| formula | case | method | remark | total electron-impact ionization cross section Q_ion(8 eV) [Å²] | total electron-impact ionization cross section Q_ion(10 eV) [Å²] | total electron-impact ionization cross section Q_ion(12 eV) [Å²] | total electron-impact ionization cross section Q_ion(15 eV) [Å²] | total electron-impact ionization cross section Q_ion(20 eV) [Å²] | total electron-impact ionization cross section Q_ion(30 eV) [Å²] |
|---|---|---|---|---|---|---|---|---|---|
| gaseous Mo(C2H4)(CO)4 | name: tetracarbonyl(ethylene)molybdenum | binary-encounter-Bethe (BEB) theory on Hartree-Fock orbitals with an ωB97M-V threshold | not checked against measurements; Hartree-Fock's electronic state may differ from DFT's | 0.0441 | 0.804 | 1.78 | 3.27 | 6.50 | 12.8 |